Computed values

r2SCAN+rVV10 predicts that HCl-covered Si(111):H (one H atop each top-layer Si atom, 5.2 adsorbed HCl per nm²) (1.15 nm² surface cell) (remark: a rebuilt layer, which a real surface needn't reach) has a mean Bader charge before the modification (lifted surface Si bonded to 2 Cl and 1 H of the added atoms) of -0.01 e, a mean length of the intact back bonds to Si before the modification (lifted surface Si bonded to 2 Cl and 1 H of the added atoms) of 2.346 Å and a mean length of the intact back bonds to Si after the modification (lifted surface Si bonded to 2 Cl and 1 H of the added atoms) of 2.340 Å.

r2SCAN+rVV10 predicts that hydroxylated monoclinic HfO2 (001) surface with 7.6 bridging OH/nm², after uptake of 1.9 HCl/nm² (1.05 nm² surface cell) has an initial mean Bader charge of surface O later bonded to 1 added H of -1.28 e, a mean net atomic charge (Bader) after modification, surface O with 1 added H neighbors of -1.30 e, an initial mean bond distance to back-bonded Hf neighbors, intact bonds, for surface O that takes up 1 added H of 1.985 Å and a mean bond distance from surface O carrying 1 added H to its back-bonded Hf neighbors, intact bonds, after modification of 2.129 Å.

r2SCAN+rVV10 gives initially bare amorphous-phase InGaZnO4 with 12.0 × 10¹⁴ S atoms/cm² incorporated in place of O (1.16 nm² surface cell) (remark: a rebuilt layer, which a real surface needn't reach; one patch of a glass that a learned potential made; the slab may be too thin) a mean q_Bader(Zn) before modification, lifted surface Zn bonded to 3 added S atoms of 1.28 e and a mean Bader charge on the modified surface, lifted Zn bonded to 3 added S of 0.92 e.

r2SCAN+rVV10 predicts that hydroxylated anatase TiO2(001) (4.7 terminal OH nm⁻²) after exchange of 1.6 OH nm⁻² for Br (1.28 nm² surface cell) (remark: a rebuilt layer, which a real surface needn't reach) has an initial mean Bader charge of surface Ti later bonded to 1 added Br of 2.31 e, a mean net atomic charge (Bader) after modification, surface Ti with 1 added Br neighbors of 2.27 e, an initial mean bond distance to back-bonded O neighbors, intact bonds, for surface Ti that takes up 1 added Br of 1.930 Å and a mean bond distance from surface Ti carrying 1 added Br to its back-bonded O neighbors, intact bonds, after modification of 1.922 Å.

r2SCAN+rVV10 gives initially bare Si0.5Ge0.5(100), with buckled dimers (p(2×2)), after adsorbing 6.5 HCl per nm² (1.23 nm² surface cell) (remark: a rebuilt layer, which a real surface needn't reach; one random arrangement of the alloy) an initial mean Bader charge of surface Ge later bonded to 1 added H of -0.01 e, a mean net atomic charge (Bader) after modification, surface Ge with 1 added H neighbors of 0.31 e, a mean length of the intact back bonds to Ge, Si before the modification (surface Ge bonded to 1 H of the added atoms) of 2.505 Å and a mean length of the intact back bonds to Ge, Si after the modification (surface Ge bonded to 1 H of the added atoms) of 2.434 Å.

r2SCAN+rVV10 gives initially bare monoclinic ZrO2(-111), after adsorbing 10.5 HBr per nm² (1.33 nm² cell) (remark: a rebuilt layer, which a real surface needn't reach) an initial mean Bader charge of surface O later bonded to 1 added H of -1.32 e, a mean net atomic charge (Bader) after modification, surface O with 1 added H neighbors of -1.31 e, an initial mean bond distance to back-bonded Zr neighbors, intact bonds, for surface O that takes up 1 added H of 2.146 Å and a mean bond distance from surface O carrying 1 added H to its back-bonded Zr neighbors, intact bonds, after modification of 2.121 Å.

r2SCAN+rVV10 predicts that hydroxylated α-quartz SiO2(0001) with 9.7 geminal silanols per nm², after adsorption of 5.6 HCl per nm² (1.44 nm² surface cell) has an initial mean Bader charge of surface O later bonded to 1 added H of -1.47 e and a mean net atomic charge (Bader) after modification, surface O with 1 added H neighbors of -1.42 e.

r2SCAN+rVV10 predicts that fluorinated wurtzite ZnO(0001), with 5.6 bridging F per nm², after adsorbing 0.9 HF per nm² (1.08 nm² cell) (remark: a rebuilt layer, which a real surface needn't reach; the polar slab has an unscreened field) has a mean q_Bader(O) before modification, lifted surface O bonded to 1 added H atoms of -1.26 e, a mean Bader charge on the modified surface, lifted O bonded to 1 added H of -1.23 e, an average length on the unmodified surface of the back bonds to Zn that stay intact, for surface O later lifted and bonded to 1 added H of 1.993 Å and a ⟨d(O–Zn)⟩ after modification (unbroken back bonds, lifted surface O bound to 1 added H) of 2.052 Å.